Calculated properties

At the r²SCAN+rVV10 level, a freestanding sheet of SnGeSeTe (Pm, monoclinic) (3 monolayers) (remark: doubtful) shows an ionization energy of 3.9 eV. At the PW91 level, a freestanding sheet of Hf2Pt2Se7S (remark: doubtful) shows an ionization energy of 5.5 eV. At the PBE+D3 level, the (110) facet of orthorhombic tridymite (silica) (C2221, orthorhombic) (film thickness 4.4 Å) shows an ionization energy of 8.4 eV. When SiO2 (amorphous) is measured, the ionisation energy is 9.4 eV. According to HSEsol, a freestanding sheet of ScSbSeTe2 (R3m, rhombohedral) (1 monolayer) (remark: doubtful) has an ionization energy of 4.7 eV. At the GGA-PBE level, the Si2CGe(11-20) surface (P3m1, trigonal) (film thickness 6.8 Å) shows an ionization energy of 4.4 eV. At the GGA-PBEsol level, the CSi2N4(010) surface (P21/m, monoclinic) (film thickness 5.5 Å) shows an ionization energy of 6.0 eV. According to GGA-PBEsol, the ordered Zr0.5Ti0.5O2(001) surface (I41/a, tetragonal) (film thickness 7.8 Å) has an ionization energy of 7.4 eV. At the PBE+D3(BJ) level, a freestanding sheet of ordered GaTe0.5Se0.5 (P3m1, trigonal) (3 monolayers) (remark: doubtful) shows an ionization energy of 4.5 eV.